Relaxed structures from a DFT study of As at the coincidence interface of Cu(111) with Ru(0001)

They can include metastable forms and reference structures, such as a clean host or a free molecule. Learned potentials proposed many of the starting structures, and made any amorphous part.

A periodic cell (AsCu90Ru48), relaxed in r2SCAN with the first 25 atoms held:
139
Lattice="8.8487 2.1895 0 -6.3205 6.5684 0 0 0 23.3596" pbc="T T T"
Ru 1.865 1.82 19.224
Ru -0.64 2.51 19.224
Ru 6.286 2.876 19.211
Ru 3.736 3.631 19.201
Ru 1.248 4.398 19.211
Ru -1.245 5.075 19.206
Ru 5.706 5.415 19.201
Ru -3.764 5.81 19.211
Ru 3.176 6.228 19.201
Ru -6.305 6.564 19.224
Ru 0.625 6.946 19.206
Ru -1.931 7.631 19.206
Cu 0.414 1.442 21.442
Cu 3.009 1.428 21.478
Cu 5.542 1.465 21.459
Cu 1.751 3.516 21.503
Cu -0.872 3.696 21.478
Cu 6.797 3.752 21.503
Cu 0.398 5.747 21.459
Cu -4.779 5.815 21.503
Cu -2.171 5.871 21.459
Cu 1.633 7.959 21.478
Cu 4.341 3.645 21.597
Cu -3.459 3.742 21.597
Cu 2.886 5.696 21.597
Cu 1.687 0.738 0.173
Cu -2.116 2.924 0.219
Cu 0.398 2.896 0.173
Cu 2.968 2.903 0.219
Cu 5.528 2.894 0.23
Cu 8.023 2.89 0.173
Cu -3.389 5.144 0.23
Cu -0.873 5.103 0.19
Cu 1.648 5.055 0.232
Cu -2.087 7.303 0.189
Cu 0.426 7.255 0.19
Cu 2.936 7.267 0.219
Cu 4.212 5.094 0.279
Cu -0.841 2.165 2.256
Cu 1.683 2.184 2.255
Cu 4.227 2.182 2.269
Cu 6.768 2.163 2.262
Cu -2.11 4.369 2.271
Cu 0.404 4.354 2.263
Cu 2.945 4.362 2.29
Cu 5.49 4.359 2.29
Cu 1.693 6.546 2.271
Cu -5.881 6.558 2.256
Cu -3.363 6.579 2.262
Cu -0.836 6.555 2.254
Cu 4.222 6.565 2.29
Cu 0.435 1.448 4.325
Cu 5.496 1.447 4.312
Cu 2.957 1.459 4.324
Cu -3.357 3.632 4.338
Cu -0.837 3.625 4.328
Cu 1.685 3.638 4.333
Cu 4.221 3.639 4.336
Cu 6.761 3.626 4.333
Cu -4.614 5.838 4.332
Cu -2.096 5.831 4.314
Cu 0.432 5.822 4.314
Cu 2.966 5.83 4.337
Cu 1.712 8.016 4.324
Cu 1.711 0.731 6.402
Cu -2.091 2.887 6.394
Cu 0.433 2.907 6.404
Cu 2.954 2.925 6.39
Cu 5.488 2.905 6.381
Cu 8.037 2.903 6.401
Cu -3.34 5.089 6.383
Cu -0.827 5.092 6.363
Cu 1.707 5.111 6.383
Cu 4.233 5.099 6.405
Cu -2.087 7.295 6.36
Cu 0.453 7.288 6.36
Cu 2.993 7.295 6.391
Cu 4.188 2.19 8.424
Cu 6.736 2.179 8.419
Cu -2.06 4.321 8.433
Cu 0.46 4.405 8.428
Cu -3.318 6.529 8.421
Cu -0.811 6.562 8.379
Cu 1.748 6.603 8.431
Cu -0.829 2.167 8.471
Cu 1.706 2.203 8.468
Cu 2.968 4.4 8.472
Cu 5.481 4.352 8.471
Cu 4.269 6.55 8.473
Cu -5.846 6.556 8.468
Cu 5.381 1.443 10.422
Cu -1.982 5.735 10.432
Cu 0.512 5.96 10.439
Cu 2.955 1.317 10.508
Cu 6.654 3.641 10.55
Cu -0.689 3.688 10.523
Cu -4.532 5.741 10.55
Cu 1.618 8.119 10.515
Cu -3.28 3.589 10.57
Cu 4.152 3.614 10.567
Cu 1.755 3.736 10.55
Cu 3.001 5.916 10.574
As 0.446 1.45 10.723
Ru 3.403 2.196 12.826
Ru 0.822 2.899 12.828
Ru 7.797 3.237 12.832
Ru -1.731 3.636 12.826
Ru 5.288 4.001 12.831
Ru 2.737 4.694 12.829
Ru 0.182 5.412 12.834
Ru -2.346 6.212 12.836
Ru 4.609 6.554 12.831
Ru -4.838 6.921 12.83
Ru 2.109 7.224 12.825
Ru -0.386 7.999 12.835
Ru 1.896 1.808 14.942
Ru -0.646 2.533 14.943
Ru 6.312 2.898 14.942
Ru 1.263 4.358 14.945
Ru -1.279 5.083 14.92
Ru -3.8 5.812 14.949
Ru 0.632 6.905 14.92
Ru -1.901 7.648 14.917
Ru 2.525 8.726 14.944
Ru 3.787 3.635 14.959
Ru 5.675 5.448 14.962
Ru 3.161 6.177 14.963
Ru 3.364 2.166 17.1
Ru 0.834 2.904 17.099
Ru 7.785 3.257 17.1
Ru -1.688 3.628 17.1
Ru 5.257 3.984 17.119
Ru 2.728 4.73 17.118
Ru 0.199 5.46 17.076
Ru -2.313 6.185 17.079
Ru 4.638 6.548 17.12
Ru -4.845 6.913 17.101
Ru 2.098 7.28 17.1
Ru -0.431 7.998 17.078

A periodic cell (AsCu90Ru48), relaxed in r2SCAN with the first 25 atoms held:
139
Lattice="8.8487 2.1895 0 -6.3205 6.5684 0 0 0 23.3596" pbc="T T T"
Ru 1.865 1.82 19.224
Ru -0.64 2.51 19.224
Ru 6.286 2.876 19.211
Ru 3.736 3.631 19.201
Ru 1.248 4.398 19.211
Ru -1.245 5.075 19.206
Ru 5.706 5.415 19.201
Ru -3.764 5.81 19.211
Ru 3.176 6.228 19.201
Ru -6.305 6.564 19.224
Ru 0.625 6.946 19.206
Ru -1.931 7.631 19.206
Cu 0.414 1.442 21.442
Cu 3.009 1.428 21.478
Cu 5.542 1.465 21.459
Cu 1.751 3.516 21.503
Cu -0.872 3.696 21.478
Cu 6.797 3.752 21.503
Cu 0.398 5.747 21.459
Cu -4.779 5.815 21.503
Cu -2.171 5.871 21.459
Cu 1.633 7.959 21.478
Cu 4.341 3.645 21.597
Cu -3.459 3.742 21.597
Cu 2.886 5.696 21.597
Cu 1.68 0.743 0.174
Cu -2.122 2.928 0.219
Cu 0.391 2.903 0.173
Cu 2.961 2.907 0.218
Cu 5.522 2.899 0.23
Cu 8.016 2.895 0.176
Cu -3.397 5.149 0.229
Cu -0.88 5.107 0.188
Cu 1.642 5.061 0.23
Cu -2.094 7.309 0.188
Cu 0.419 7.26 0.189
Cu 2.929 7.272 0.218
Cu 4.207 5.099 0.275
Cu -0.853 2.176 2.256
Cu 1.667 2.196 2.253
Cu 4.212 2.193 2.267
Cu 6.752 2.172 2.264
Cu -2.126 4.38 2.267
Cu 0.391 4.368 2.262
Cu 2.932 4.373 2.284
Cu 5.476 4.367 2.288
Cu -5.896 6.567 2.255
Cu -3.376 6.59 2.258
Cu -0.851 6.565 2.252
Cu 1.68 6.556 2.269
Cu 4.208 6.572 2.287
Cu 0.415 1.462 4.327
Cu 2.936 1.473 4.316
Cu 5.474 1.462 4.312
Cu -3.373 3.649 4.334
Cu -0.857 3.646 4.321
Cu 6.744 3.643 4.332
Cu 1.665 3.657 4.327
Cu 4.204 3.653 4.335
Cu -2.115 5.846 4.312
Cu 0.412 5.845 4.313
Cu 2.946 5.846 4.336
Cu -4.632 5.851 4.324
Cu 1.69 8.033 4.324
Cu 1.682 0.751 6.399
Cu -2.114 2.91 6.395
Cu 0.39 2.922 6.391
Cu 2.922 2.924 6.366
Cu 5.48 2.916 6.378
Cu 8.009 2.926 6.409
Cu -3.368 5.115 6.381
Cu -0.853 5.117 6.364
Cu 1.661 5.14 6.366
Cu 4.224 5.127 6.381
Cu -2.12 7.313 6.359
Cu 0.425 7.316 6.368
Cu 2.965 7.337 6.385
Cu 4.166 2.188 8.424
Cu -2.098 4.357 8.429
Cu 0.391 4.421 8.449
Cu -3.376 6.569 8.435
Cu -0.85 6.596 8.385
Cu 1.696 6.658 8.445
Cu -0.855 2.191 8.5
Cu 1.635 2.191 8.49
Cu 6.72 2.214 8.455
As 2.931 4.425 8.499
Cu 5.487 4.376 8.48
Cu -5.888 6.595 8.498
Cu 4.249 6.598 8.479
Cu 5.333 1.497 10.441
Cu -2.039 5.773 10.419
Cu 2.875 1.345 10.535
Cu -0.717 3.694 10.537
Cu 0.438 6.022 10.465
Cu 1.615 8.171 10.547
Cu 0.412 1.485 10.601
Cu -3.294 3.637 10.585
Cu 1.708 3.718 10.589
Cu 4.141 3.655 10.607
Cu 6.678 3.693 10.567
Cu -4.616 5.789 10.554
Cu 2.946 5.951 10.621
Ru 1.472 0.364 12.818
Ru 3.398 2.187 12.83
Ru 0.823 2.878 12.821
Ru 7.818 3.243 12.814
Ru -1.716 3.623 12.836
Ru 5.294 3.999 12.836
Ru 2.742 4.689 12.846
Ru 0.19 5.399 12.838
Ru -2.339 6.208 12.836
Ru 4.608 6.557 12.833
Ru 2.112 7.238 12.831
Ru -0.377 7.995 12.838
Ru 1.895 1.804 14.943
Ru -0.641 2.527 14.945
Ru 6.319 2.894 14.941
Ru 1.263 4.351 14.947
Ru -1.276 5.081 14.922
Ru -3.798 5.815 14.94
Ru 0.634 6.902 14.923
Ru -1.895 7.645 14.922
Ru 2.529 8.729 14.944
Ru 3.793 3.629 14.963
Ru 5.678 5.447 14.959
Ru 3.163 6.175 14.965
Ru 3.365 2.165 17.1
Ru 0.835 2.901 17.1
Ru 7.789 3.256 17.099
Ru -1.687 3.627 17.099
Ru 5.26 3.983 17.117
Ru 2.73 4.729 17.118
Ru 0.2 5.458 17.077
Ru -2.314 6.184 17.078
Ru 4.641 6.548 17.118
Ru -4.844 6.912 17.1
Ru 2.1 7.279 17.1
Ru -0.428 7.998 17.08

A periodic cell (AsCu90Ru48), relaxed in r2SCAN with the first 25 atoms held:
139
Lattice="8.8487 2.1895 0 -6.3205 6.5684 0 0 0 23.3596" pbc="T T T"
Ru 1.865 1.82 19.224
Ru -0.64 2.51 19.224
Ru 6.286 2.876 19.211
Ru 3.736 3.631 19.201
Ru 1.248 4.398 19.211
Ru -1.245 5.075 19.206
Ru 5.706 5.415 19.201
Ru -3.764 5.81 19.211
Ru 3.176 6.228 19.201
Ru -6.305 6.564 19.224
Ru 0.625 6.946 19.206
Ru -1.931 7.631 19.206
Cu 0.414 1.442 21.442
Cu 3.009 1.428 21.478
Cu 5.542 1.465 21.459
Cu 1.751 3.516 21.503
Cu -0.872 3.696 21.478
Cu 6.797 3.752 21.503
Cu 0.398 5.747 21.459
Cu -4.779 5.815 21.503
Cu -2.171 5.871 21.459
Cu 1.633 7.959 21.478
Cu 4.341 3.645 21.597
Cu -3.459 3.742 21.597
Cu 2.886 5.696 21.597
Cu 1.687 0.737 0.174
Cu -2.116 2.923 0.219
Cu 0.398 2.896 0.173
Cu 2.967 2.902 0.22
Cu 5.528 2.895 0.229
Cu 8.022 2.89 0.173
Cu -3.392 5.145 0.23
Cu -0.874 5.102 0.186
Cu 1.648 5.053 0.23
Cu -2.088 7.304 0.187
Cu 0.426 7.254 0.186
Cu 2.936 7.267 0.22
Cu 4.212 5.094 0.28
Cu -0.839 6.555 2.247
Cu -0.843 2.165 2.253
Cu 1.68 2.185 2.255
Cu 4.227 2.183 2.267
Cu 6.766 2.16 2.259
Cu -2.115 4.37 2.267
Cu 0.4 4.356 2.261
Cu 2.942 4.363 2.292
Cu 5.488 4.357 2.289
Cu 1.69 6.543 2.267
Cu -5.885 6.559 2.255
Cu -3.364 6.581 2.261
Cu 4.22 6.565 2.291
Cu 5.494 1.449 4.309
Cu 0.433 1.451 4.326
Cu 2.956 1.466 4.318
Cu -3.359 3.632 4.339
Cu -0.842 3.626 4.321
Cu 1.682 3.641 4.331
Cu 4.219 3.642 4.339
Cu 6.76 3.624 4.327
Cu -4.614 5.841 4.329
Cu -2.098 5.831 4.31
Cu 0.431 5.825 4.312
Cu 2.966 5.833 4.341
Cu 1.714 8.016 4.319
Cu -0.828 5.074 6.346
Cu -2.111 7.304 6.342
Cu 0.464 7.305 6.344
Cu 1.705 0.735 6.397
Cu -2.09 2.888 6.397
Cu 0.428 2.907 6.4
Cu 2.947 2.925 6.394
Cu 5.488 2.925 6.377
Cu 8.035 2.906 6.398
Cu -3.361 5.086 6.377
Cu 1.717 5.101 6.381
Cu 4.23 5.101 6.409
Cu 2.988 7.302 6.396
Cu 4.169 2.225 8.44
Cu 6.768 2.216 8.449
Cu -2.092 4.294 8.446
Cu -3.376 6.544 8.447
As -0.816 6.564 8.396
Cu 1.775 6.599 8.448
Cu -0.823 2.163 8.492
Cu 1.687 2.194 8.489
Cu 0.465 4.357 8.458
Cu 2.961 4.4 8.481
Cu 5.476 4.353 8.48
Cu 4.26 6.55 8.48
Cu -5.857 6.574 8.49
Cu 2.891 1.34 10.539
Cu 5.363 1.471 10.461
Cu -2.008 5.714 10.466
Cu 0.528 5.958 10.48
Cu 1.66 8.152 10.549
Cu 0.442 1.453 10.593
Cu -3.298 3.594 10.581
Cu -0.69 3.63 10.553
Cu 4.155 3.626 10.577
Cu 1.746 3.688 10.559
Cu 6.692 3.662 10.556
Cu -4.582 5.765 10.555
Cu 2.995 5.903 10.585
Ru 1.468 0.362 12.815
Ru 3.394 2.19 12.83
Ru 0.822 2.882 12.816
Ru 7.815 3.249 12.814
Ru -1.721 3.634 12.832
Ru 5.294 4.003 12.831
Ru 2.735 4.689 12.831
Ru 0.181 5.408 12.848
Ru -2.348 6.217 12.846
Ru 4.605 6.558 12.831
Ru 2.108 7.235 12.831
Ru -0.38 8 12.846
Ru 1.892 1.808 14.938
Ru -0.643 2.529 14.939
Ru 6.317 2.9 14.941
Ru 1.261 4.353 14.944
Ru -1.28 5.085 14.928
Ru -3.803 5.816 14.944
Ru 0.633 6.903 14.928
Ru -1.899 7.65 14.926
Ru 2.527 8.731 14.94
Ru 3.789 3.636 14.958
Ru 5.674 5.448 14.959
Ru 3.161 6.175 14.962
Ru 3.363 2.167 17.099
Ru 0.833 2.903 17.099
Ru 7.787 3.257 17.1
Ru -1.689 3.627 17.098
Ru 5.257 3.984 17.118
Ru 2.727 4.731 17.117
Ru 0.199 5.458 17.078
Ru -2.316 6.185 17.08
Ru 4.639 6.549 17.119
Ru -4.846 6.915 17.1
Ru 2.1 7.281 17.098
Ru -0.429 8 17.08

A slab (AsCu91Ru48), relaxed in r2SCAN with the first 25 atoms held:
140
Lattice="8.8487 2.1895 0 -6.3205 6.5684 0 0 0 34.05" pbc="T T F"
Ru 1.866 1.82 12.896
Ru -0.639 2.51 12.896
Ru 6.286 2.876 12.884
Ru 3.737 3.631 12.874
Ru 1.248 4.398 12.884
Ru -1.245 5.075 12.879
Ru 5.706 5.415 12.874
Ru -3.764 5.81 12.884
Ru 3.176 6.228 12.874
Ru -6.305 6.564 12.896
Ru 0.625 6.947 12.879
Ru -1.93 7.631 12.879
Cu 0.414 1.442 15.114
Cu 5.542 1.466 15.132
Cu 0.399 5.747 15.132
Cu -2.17 5.871 15.132
Cu 3.009 1.429 15.15
Cu 1.751 3.516 15.176
Cu -0.872 3.696 15.15
Cu 6.798 3.752 15.176
Cu -4.779 5.815 15.176
Cu 1.633 7.959 15.15
Cu 4.342 3.646 15.269
Cu -3.458 3.742 15.269
Cu 2.887 5.697 15.269
As 6.31 2.897 4.621
Ru -0.989 1.094 6.447
Ru -0.458 7.929 6.445
Ru 3.334 2.167 6.522
Ru 0.83 2.893 6.512
Ru -1.692 3.65 6.523
Ru 5.199 4.052 6.45
Ru 2.73 4.732 6.514
Ru 0.191 5.454 6.507
Ru -2.326 6.18 6.509
Ru 4.617 6.545 6.513
Ru -4.859 6.923 6.513
Ru 2.113 7.263 6.521
Ru 1.884 1.807 8.614
Ru -0.642 2.532 8.616
Ru 6.309 2.901 8.611
Ru 3.784 3.633 8.606
Ru 1.254 4.36 8.606
Ru -1.274 5.088 8.601
Ru 5.676 5.449 8.608
Ru -3.804 5.819 8.607
Ru 3.153 6.185 8.605
Ru 0.621 6.919 8.601
Ru -1.904 7.647 8.601
Ru 2.519 8.743 8.615
Ru 0.202 5.463 10.75
Ru -2.319 6.186 10.748
Ru 3.36 2.17 10.785
Ru 0.832 2.907 10.777
Ru 7.781 3.261 10.782
Ru -1.69 3.63 10.788
Ru 5.255 3.987 10.789
Ru 2.728 4.733 10.782
Ru 4.637 6.549 10.783
Ru -4.849 6.915 10.777
Ru 2.1 7.282 10.787
Ru -0.433 8.007 10.755
Cu 1.682 0.729 17.213
Cu 0.392 2.89 17.213
Cu 8.016 2.883 17.213
Cu -0.878 5.095 17.229
Cu 0.42 7.248 17.229
Cu -2.093 7.296 17.229
Cu -2.122 2.917 17.258
Cu 2.962 2.894 17.258
Cu 5.521 2.888 17.27
Cu 1.644 5.048 17.27
Cu -3.395 5.136 17.271
Cu 4.206 5.087 17.314
Cu 2.929 7.261 17.258
Cu 6.75 2.15 19.309
Cu -0.855 2.154 19.3
Cu 1.67 2.171 19.298
Cu 4.213 2.169 19.316
Cu 0.392 4.345 19.309
Cu 5.475 4.348 19.333
Cu -2.125 4.358 19.316
Cu 2.933 4.35 19.332
Cu -5.899 6.545 19.299
Cu -0.852 6.542 19.303
Cu 1.676 6.532 19.315
Cu 4.205 6.55 19.332
Cu -3.378 6.564 19.31
Cu 0.409 1.427 21.37
Cu 2.936 1.435 21.375
Cu 5.468 1.427 21.375
Cu -3.383 3.617 21.387
Cu -0.86 3.613 21.375
Cu 1.667 3.617 21.378
Cu 4.201 3.618 21.387
Cu 6.733 3.611 21.379
Cu -4.645 5.812 21.379
Cu -2.12 5.81 21.375
Cu 0.406 5.804 21.375
Cu 2.937 5.807 21.387
Cu 1.679 7.994 21.375
Cu 1.67 0.699 23.44
Cu -2.122 2.884 23.444
Cu 0.404 2.885 23.44
Cu 2.932 2.887 23.444
Cu 5.463 2.885 23.444
Cu 7.992 2.885 23.44
Cu -3.386 5.077 23.444
Cu -0.859 5.075 23.439
Cu 1.668 5.075 23.443
Cu 4.198 5.076 23.448
Cu -2.122 7.267 23.439
Cu 0.407 7.265 23.439
Cu 2.935 7.266 23.444
Cu -0.861 2.148 25.499
Cu 1.666 2.149 25.499
Cu 4.195 2.149 25.499
Cu 6.724 2.148 25.498
Cu -2.125 4.338 25.499
Cu 0.402 4.337 25.498
Cu 2.931 4.338 25.502
Cu 5.46 4.337 25.502
Cu -5.917 6.528 25.499
Cu -3.389 6.529 25.498
Cu -0.861 6.528 25.497
Cu 1.668 6.528 25.499
Cu 4.196 6.528 25.502
Cu 0.403 1.416 27.541
Cu 2.931 1.416 27.541
Cu 5.46 1.416 27.54
Cu -3.389 3.605 27.543
Cu -0.861 3.605 27.541
Cu 1.667 3.606 27.542
Cu 4.195 3.605 27.543
Cu 6.724 3.605 27.542
Cu -4.653 5.795 27.541
Cu -2.125 5.795 27.54
Cu 0.403 5.795 27.54
Cu 2.931 5.795 27.543
Cu 1.667 7.984 27.541

A slab (AsCu91Ru48), relaxed in r2SCAN with the first 25 atoms held:
140
Lattice="8.8487 2.1895 0 -6.3205 6.5684 0 0 0 34.05" pbc="T T F"
Ru 1.866 1.82 12.896
Ru -0.639 2.51 12.896
Ru 6.286 2.876 12.884
Ru 3.737 3.631 12.874
Ru 1.248 4.398 12.884
Ru -1.245 5.075 12.879
Ru 5.706 5.415 12.874
Ru -3.764 5.81 12.884
Ru 3.176 6.228 12.874
Ru -6.305 6.564 12.896
Ru 0.625 6.947 12.879
Ru -1.93 7.631 12.879
Cu 0.414 1.442 15.114
Cu 5.542 1.466 15.132
Cu 0.399 5.747 15.132
Cu -2.17 5.871 15.132
Cu 3.009 1.429 15.15
Cu 1.751 3.516 15.176
Cu -0.872 3.696 15.15
Cu 6.798 3.752 15.176
Cu -4.779 5.815 15.176
Cu 1.633 7.959 15.15
Cu 4.342 3.646 15.269
Cu -3.458 3.742 15.269
Cu 2.887 5.697 15.269
As 0.406 1.44 4.556
Ru 0.834 2.923 6.445
Ru 7.763 3.256 6.449
Ru -4.838 6.902 6.446
Ru 3.383 2.18 6.506
Ru -1.715 3.648 6.504
Ru 5.257 3.997 6.522
Ru 2.729 4.724 6.521
Ru 0.197 5.453 6.516
Ru -2.33 6.189 6.517
Ru 4.623 6.55 6.521
Ru 2.092 7.255 6.504
Ru -0.43 8.009 6.517
Ru 1.885 1.808 8.603
Ru -0.642 2.534 8.604
Ru 6.299 2.9 8.647
Ru 3.775 3.634 8.599
Ru 1.258 4.371 8.645
Ru -1.268 5.086 8.594
Ru 5.679 5.448 8.598
Ru -3.796 5.812 8.645
Ru 3.157 6.19 8.598
Ru 0.624 6.922 8.594
Ru -1.913 7.643 8.595
Ru 2.521 8.741 8.603
Ru 3.36 2.171 10.776
Ru 0.832 2.905 10.77
Ru 7.786 3.263 10.77
Ru -1.69 3.629 10.776
Ru 5.252 3.991 10.792
Ru 2.731 4.735 10.79
Ru 0.199 5.464 10.757
Ru -2.316 6.186 10.757
Ru 4.635 6.547 10.791
Ru -4.849 6.916 10.769
Ru 2.1 7.284 10.776
Ru -0.433 8.002 10.758
Cu 1.682 0.729 17.213
Cu 0.393 2.889 17.213
Cu 8.016 2.883 17.213
Cu -0.877 5.096 17.229
Cu 0.42 7.249 17.229
Cu -2.094 7.295 17.229
Cu -2.122 2.916 17.257
Cu 2.962 2.894 17.257
Cu 5.521 2.888 17.27
Cu 1.644 5.047 17.269
Cu -3.395 5.136 17.27
Cu 4.206 5.087 17.315
Cu 2.929 7.26 17.257
Cu 6.75 2.15 19.311
Cu -0.855 2.154 19.299
Cu 1.67 2.17 19.299
Cu 4.213 2.168 19.314
Cu 0.392 4.344 19.31
Cu 2.932 4.349 19.332
Cu 5.475 4.348 19.333
Cu -2.125 4.358 19.315
Cu -5.899 6.544 19.299
Cu -0.852 6.542 19.303
Cu 1.676 6.532 19.314
Cu -3.378 6.564 19.311
Cu 4.205 6.55 19.333
Cu 0.409 1.427 21.369
Cu 2.936 1.434 21.375
Cu 5.467 1.427 21.375
Cu -3.384 3.617 21.387
Cu -0.861 3.612 21.374
Cu 1.666 3.616 21.379
Cu 4.2 3.617 21.386
Cu 6.732 3.611 21.379
Cu -4.645 5.812 21.38
Cu -2.12 5.809 21.375
Cu 0.406 5.804 21.375
Cu 2.937 5.806 21.387
Cu 1.679 7.993 21.375
Cu 1.67 0.698 23.44
Cu -2.123 2.884 23.444
Cu 0.403 2.884 23.44
Cu 2.932 2.886 23.444
Cu 5.463 2.885 23.443
Cu 7.992 2.884 23.44
Cu -3.386 5.076 23.443
Cu -0.86 5.074 23.439
Cu 1.668 5.075 23.443
Cu 4.197 5.075 23.448
Cu -2.123 7.266 23.439
Cu 0.406 7.264 23.439
Cu 2.935 7.265 23.444
Cu -0.862 2.147 25.499
Cu 1.666 2.148 25.499
Cu 4.194 2.148 25.499
Cu 6.724 2.148 25.498
Cu -2.126 4.337 25.499
Cu 0.402 4.337 25.498
Cu 2.93 4.338 25.502
Cu 5.459 4.337 25.502
Cu -5.917 6.527 25.499
Cu -3.39 6.528 25.498
Cu -0.862 6.527 25.496
Cu 1.667 6.527 25.499
Cu 4.196 6.527 25.502
Cu 0.402 1.415 27.542
Cu 2.931 1.415 27.54
Cu 5.459 1.415 27.54
Cu -3.389 3.604 27.543
Cu -0.862 3.604 27.541
Cu 1.666 3.605 27.542
Cu 4.195 3.604 27.543
Cu 6.723 3.604 27.543
Cu -4.653 5.794 27.542
Cu -2.125 5.794 27.54
Cu 0.402 5.794 27.54
Cu 2.931 5.794 27.542
Cu 1.667 7.983 27.541

A slab (AsCu90Ru48), relaxed in r2SCAN with the first 25 atoms held:
139
Lattice="8.8487 2.1895 0 -6.3205 6.5684 0 0 0 34.05" pbc="T T F"
Ru 1.866 1.82 12.896
Ru -0.639 2.51 12.896
Ru 6.286 2.876 12.884
Ru 3.737 3.631 12.874
Ru 1.248 4.398 12.884
Ru -1.245 5.075 12.879
Ru 5.706 5.415 12.874
Ru -3.764 5.81 12.884
Ru 3.176 6.228 12.874
Ru -6.305 6.564 12.896
Ru 0.625 6.947 12.879
Ru -1.93 7.631 12.879
Cu 0.414 1.442 15.114
Cu 5.542 1.466 15.132
Cu 0.399 5.747 15.132
Cu -2.17 5.871 15.132
Cu 3.009 1.429 15.15
Cu 1.751 3.516 15.176
Cu -0.872 3.696 15.15
Cu 6.798 3.752 15.176
Cu -4.779 5.815 15.176
Cu 1.633 7.959 15.15
Cu 4.342 3.646 15.269
Cu -3.458 3.742 15.269
Cu 2.887 5.697 15.269
Ru 3.356 2.173 6.508
Ru 0.828 2.9 6.508
Ru 7.784 3.263 6.508
Ru -1.699 3.627 6.508
Ru 5.253 3.995 6.511
Ru 2.726 4.726 6.511
Ru 0.198 5.454 6.505
Ru -2.33 6.185 6.505
Ru 4.624 6.549 6.51
Ru -4.856 6.917 6.508
Ru 2.098 7.28 6.508
Ru -0.433 8.009 6.505
Ru 1.884 1.807 8.613
Ru -0.643 2.535 8.613
Ru 6.309 2.902 8.607
Ru 3.78 3.632 8.605
Ru 1.255 4.361 8.606
Ru -1.275 5.088 8.6
Ru 5.677 5.453 8.605
Ru -3.803 5.819 8.606
Ru 3.152 6.186 8.604
Ru 0.624 6.916 8.599
Ru -1.909 7.646 8.599
Ru 2.519 8.74 8.613
Ru 3.361 2.171 10.775
Ru 0.833 2.907 10.781
Ru 7.784 3.262 10.781
Ru -1.691 3.63 10.776
Ru 5.255 3.989 10.788
Ru 2.728 4.734 10.787
Ru 0.201 5.462 10.754
Ru -2.319 6.185 10.753
Ru 4.636 6.549 10.787
Ru -4.848 6.915 10.78
Ru 2.1 7.283 10.775
Ru -0.433 8.005 10.753
Cu 1.682 0.731 17.214
Cu 0.392 2.889 17.212
Cu 8.014 2.883 17.212
Cu -0.879 5.095 17.23
Cu 0.419 7.248 17.228
Cu -2.095 7.296 17.228
Cu -2.123 2.917 17.259
Cu 2.961 2.893 17.256
Cu 5.517 2.888 17.271
Cu 1.644 5.046 17.271
Cu -3.395 5.135 17.273
Cu 4.205 5.086 17.314
Cu 2.929 7.26 17.257
Cu -0.854 2.155 19.298
Cu 1.671 2.174 19.302
Cu 4.209 2.168 19.318
Cu 6.748 2.151 19.306
Cu 0.392 4.343 19.31
Cu 2.934 4.347 19.335
Cu 5.474 4.349 19.334
Cu -2.125 4.358 19.32
Cu -5.899 6.546 19.296
Cu -0.854 6.543 19.302
Cu 1.675 6.53 19.311
Cu 4.204 6.55 19.332
Cu -3.377 6.565 19.312
Cu 0.412 1.428 21.368
Cu 2.933 1.434 21.384
Cu 5.467 1.43 21.373
Cu -3.386 3.618 21.389
Cu -0.859 3.611 21.376
Cu 1.669 3.62 21.387
Cu 4.204 3.615 21.394
Cu 6.734 3.613 21.374
Cu -4.644 5.812 21.376
Cu -2.118 5.813 21.379
Cu 0.406 5.805 21.371
Cu 2.937 5.805 21.384
Cu 1.679 7.994 21.365
Cu 1.665 0.691 23.449
Cu -2.123 2.881 23.444
Cu 0.406 2.884 23.444
Cu 7.995 2.884 23.43
Cu -3.384 5.077 23.443
Cu -0.858 5.07 23.44
Cu -2.124 7.265 23.442
Cu 0.405 7.262 23.43
Cu 2.937 7.261 23.435
Cu 2.934 2.886 23.455
Cu 5.472 2.881 23.452
Cu 1.667 5.081 23.453
Cu 4.198 5.072 23.451
Cu 1.663 2.142 25.504
Cu 4.206 2.15 25.503
Cu 6.739 2.141 25.499
Cu -0.86 2.158 25.494
Cu -2.123 4.339 25.495
Cu 0.409 4.349 25.505
Cu 2.928 4.348 25.506
Cu 5.467 4.329 25.509
Cu -5.93 6.521 25.501
Cu -3.399 6.529 25.505
Cu -0.867 6.524 25.491
Cu 1.669 6.546 25.501
Cu 4.205 6.525 25.497
Cu 2.943 1.42 27.536
Cu -3.379 3.595 27.537
Cu -0.855 3.619 27.535
Cu 1.664 3.597 27.537
Cu 4.188 3.616 27.538
Cu -2.139 5.795 27.534
Cu 0.415 1.429 27.56
Cu 5.445 1.421 27.557
Cu 6.727 3.62 27.56
Cu -4.64 5.787 27.559
Cu 0.389 5.791 27.557
Cu 2.936 5.783 27.562
As 1.669 7.987 27.784
